Calculations on Ge on As's site in BiAs3O6 (space group R-3m) with r2SCAN+rVV10, against HSE06's band edges (remark: relaxed again to a c axis 8% shorter than its try's) yield a depth ΔE of the deepest defect level from the closer of E_c and E_v of 2.00 eV, a donor ionisation energy (E_C − E_D) of 2.74 eV and an acceptor level position above E_v of 2.00 eV.
Calculations on As on the In site (As(In)) in indium(III) arsenide (InAs) (space group P42/mnm) with r2SCAN, against HSE06's band edges yield a depth ΔE of the deepest defect level from the closer of E_c and E_v of 0.24 eV.
With a hydrogen-like model (on r2SCAN+rVV10's band mass), we obtain for the H interstitial (H(i)) in ordered Mg0.25Hg0.75S (space group P-43m) (remark: a hydrogen-like estimate) a depth ΔE of the deepest defect level from the closer of E_c and E_v of 0.01 eV and a donor ionisation energy (E_C − E_D) of 0.01 eV.
With r2SCAN+rVV10, against HSE06's band edges, we obtain for interstitial H in GaSe2 (space group P-1) a depth ΔE of the deepest defect level from the closer of E_c and E_v of 0.31 eV, a donor ionisation energy (E_C − E_D) of 1.03 eV, an acceptor level position above E_v of 0.31 eV and a H⁺ interstitial formation energy at the valence band edge of 0.61 eV.
Calculations on interstitial H in Ca3MgSnTe5 (space group P3m1) with r2SCAN+rVV10, against HSE06's band edges yield a depth ΔE of the deepest defect level from the closer of E_c and E_v of 0.17 eV, an acceptor level position above E_v of 0.17 eV and a H⁺ interstitial formation energy at the valence band edge of 1.02 eV.
With a hydrogen-like model (on r2SCAN+rVV10's band mass), we obtain for Li substituting for Mg (Li(Mg)) in NiAs-type magnesium telluride (space group P63/mmc) (remark: a hydrogen-like estimate) a depth ΔE of the deepest defect level from the closer of E_c and E_v of 0.02 eV and an E_A − E_V of the dopant of 0.02 eV.
Calculations on the H interstitial (H(i)) in Sn2TeI2 (space group Pnma) with r2SCAN+rVV10, against HSE06's band edges yield a depth ΔE of the deepest defect level from the closer of E_c and E_v of 0.53 eV, a donor ionisation energy (E_C − E_D) of 1.11 eV, an acceptor level position above E_v of 0.53 eV and a H⁺ interstitial formation energy at the valence band edge of 0.99 eV.
With r2SCAN, against HSE06's band edges, we obtain for interstitial Au in SrAcAlTiO6 (space group R3m) a depth ΔE of the deepest defect level from the closer of E_c and E_v of 2.04 eV.